Calculated properties

gaseous WCl5(AsH3), name: (arsine)pentachlorotungsten; ωB97X-D3(BJ); vibrational zero-point energy: 0.886 eV
gaseous Rh(N2), name: (dinitrogen)rhodium; ωB97X-D3(BJ); vibrational zero-point energy: 0.201 eV